AgSr₂Te₃ [Cmcm, #63] | r²SCAN+rVV10 | optical dielectric constant (real part, 633 nm) 3.2 | imaginary part of the relative permittivity at 633 nm 0.87